DFT results

orthorhombic InGaS3 in Cmc2_1, no. 36, uniaxially strained by +1% along [001], zero transverse strain
functional: PET-OMAD-S+D3(BJ) (machine-learned potential)
strain energy Es: 0.808 meV atom⁻¹
uniaxial stress (+ tensile, − compressive): 1.206 GPa

CaAl2Te4 in I422, +3% biaxial strain in the (110) plane
functional: r²SCAN
mh* (harmonic average over directions): 0.552 m_e
strain energy Es: 12.10 meV atom⁻¹
half-trace of the in-plane stress tensor (compression negative): 1.938 GPa

trigonal ordered Mg2Sn0.5Si0.5O4 in P3m1, no. 156, under uniaxial strain of +2% in the [1-100] direction
functional: PBEsol
mh* (harmonic average over directions): 3.476 m_e
strain energy Es: 0.748 meV atom⁻¹
uniaxial stress (+ tensile, − compressive): 1.026 GPa

Kr in P63/mmc, -1% uniaxial strain along [1-100]
functional: r2SCAN+D3(BJ)
computed minimum direct band gap: 8.035 eV
experiment: unstrained Kr (solid, Fm-3m): band gap = 11.6 eV (single crystal)

rhombohedral Sc2Rh4ZnAl in R-3m, no. 166, using the Sc2Rh4ZnSn cell parameters
functional: r²SCAN
C33: 225.7 GPa
C44: 67.56 GPa
Poisson's ratio (Hill): 0.289
longitudinal wave velocity of the polycrystalline aggregate: 5.345 km s⁻¹
transverse elastic wave velocity in the polycrystal: 2.913 km s⁻¹
Debye temperature (elastic): 387.6 K

cubic MgAu2Ga in Fm-3m, no. 225, (001) biaxial strain, ε = +2.4%
functional: mBEEF
computed band gap: 0.00 eV

monoclinic CaNa2I4 in C2/m, no. 12
functional: HSE06
computed minimum direct band gap: 4.467 eV

tetragonal PdNiAu6 in I4/mmm, no. 139, (001) biaxial strain, ε = -2%
functional: EAM (force field)
strain energy Es: 4.343 meV atom⁻¹
half-trace of the in-plane stress tensor (compression negative): -2.310 GPa